| Formula | Symmetry | System | Theory | Remark | Work function [eV] |
|---|---|---|---|---|---|
| Be₂SnGeP₄ (100) | I4̄ | 7.9 Å thick film | DFT (r2SCAN) | - | 5.17 |
| Ba-Sr-In compound BaSr₂In₃ | P4/mmm | (110) facet, 8.6 Å thick film | v2-sregTM | - | 3.19 |
| K3WS4 | I-43m | (001) surface, 7.6 Å film | DFT (r2SCAN) | - | 3.14 |
| Ca-La-Ir compound Ca₂LaIr | Pnma | (110) facet, 8.9 Å thick film | DFT-PBEsol | - | 2.79 |
| LaRhAsO (100) | P4/nmm | 8.2 Å thick film | DFT-PBEsol | - | 3.65 |
| Sr-Ca-Pd compound SrCa₈Pd₆ | R3̄ | (0001) facet, 12.0 Å thick film | DFT (r2SCAN) | - | 2.53 |
| WOF₃ | - | point defect Ta_{W} in a sheet, 1 of 4 replaced | N12 | - | 5.83 |
| Y-Fe-Ga compound Y₂FeGa₆ | - | thin film exposing the (111) face, approximately 15 Å thick, indexed in the unit cell of the ordered structure | SOGGA | doubtful | 4.16 |
| BSe | - | point defect C_{B} in a sheet, 1 of 32 replaced | DFT-PBEsol | - | 3.37 |
| LaZn₂As₂ (lanthanum zinc arsenide) | P3̄m1 | (101̄1) facet, 9.7 Å thick film | vdW-DF2 | - | 3.65 |
| Sc5In2Al | I4/mmm | (100) surface, 4.5 Å film | hybrid DFT (HSE06) | - | 3.17 |
| Ta-Au-Al compound Ta₂AuAl | P4/mmm | (110) facet, 8.1 Å thick film | DFT-PBEsol | - | 4.12 |
| Co-Ni-Cu compound CoNiCu₆ | R3m | (112̄0) facet, 6.2 Å thick film | DFT-PBEsol | - | 4.54 |
| Hf-Zn compound Hf₂Zn₃ | Cmcm | (001) facet, 8.4 Å thick film | r2SCAN+SOC | - | 4.37 |
| Pt7ZnSi2 | I4/mmm | (100) surface, 3.9 Å film | DFT-PBEsol | - | 5.26 |
| TiRuIrAl | - | (110) film, about 11 Å thick | HISS | doubtful | 4.43 |